1. Co2Cu (I4/mmm): PBEsol density of states within about 0.2 eV of the Fermi level 1.334 states/eV per atom, mean Fermi velocity 2.496 10⁵ m/s, spin polarisation near the Fermi level -79.27 %, largest spin moment on one atom 1.689 μB
2. Ni$_3$CuAl$_4$ (No. 123): PBEsol density of states within about 0.2 eV of the Fermi level 0.303 states/eV per atom
3. ZrTiN2 (P-6m2), +0.75% biaxial strain in the (0001) plane: LDA density of states within about 0.2 eV of the Fermi level 0.255 states/eV per atom, energy relative to the unstrained cell 2.200 meV/atom, mean in-plane stress, positive in tension 4.787 GPa
4. RuNbS$_4$ (No. 187): PBEsol density of states within about 0.2 eV of the Fermi level 0.775 states/eV per atom
5. titanium diselenide, sheet: PBE density of states within about 0.2 eV of the Fermi level 0.276 states/eV per atom, mean in-plane Young's modulus of the sheet 58.84 N/m
6. CaAg (Cmcm), +0.5% biaxial strain in the (001) plane: LDA density of states within about 0.2 eV of the Fermi level 0.573 states/eV per atom, mean Fermi velocity 5.579 10⁵ m/s
7. InGa$_3$N$_3$Sb (No. 156), +1% equibiaxial strain in (0001): LDA density of states within about 0.2 eV of the Fermi level 0.157 states/eV per atom
8. Ni3Al (Fm-3m): PBE (remark: doubtful) density of states within about 0.2 eV of the Fermi level 0.752 states/eV per atom
9. barium iron niobate (No. 123): PBEsol (remark: not the ground state) density of states within about 0.2 eV of the Fermi level 0.259 states/eV per atom, spin polarisation near the Fermi level -41.32 %, shear modulus (Hill average) 88.68 GPa, Young's modulus (Hill average) 219.3 GPa, elastic constant C11 309.5 GPa, elastic constant C12 92.15 GPa
10. SnPbGe$_2$ (No. 115), -1.5% equibiaxial strain in (110): PW91 (remark: doubtful) density of states within about 0.2 eV of the Fermi level 0.124 states/eV per atom
11. B2 IrAl, at a pressure of 1.5 GPa: PBEsol (remark: doubtful) density of states within about 0.2 eV of the Fermi level 0.262 states/eV per atom
12. Zr$_2$V$_2$WRe (No. 12), applied [010]–[100] shear of +3%: r²SCAN density of states within about 0.2 eV of the Fermi level 0.746 states/eV per atom
13. TaRu (P4/mmm), -1% biaxial strain in the (001) plane: LDA density of states within about 0.2 eV of the Fermi level 0.971 states/eV per atom, mean Fermi velocity 5.277 10⁵ m/s, energy relative to the unstrained cell 3.331 meV/atom, mean in-plane stress, positive in tension -3.207 GPa
14. B2 ScAg: AM05 density of states within about 0.2 eV of the Fermi level 0.833 states/eV per atom, mean Fermi velocity 4.475 10⁵ m/s, elastic constant C12 80.52 GPa
15. TiSi (Cmmm), +2% biaxial strain in the (100) plane: vdW-DF2 density of states within about 0.2 eV of the Fermi level 0.662 states/eV per atom, mean in-plane stress, positive in tension 3.072 GPa
16. rhombohedral antimony (No. 166), ε_[0001] = -0.75%, uniaxial: PBEsol (remark: doubtful: the k-mesh, or the interpolation on it, may be too coarse) density of states within about 0.2 eV of the Fermi level 0.089 states/eV per atom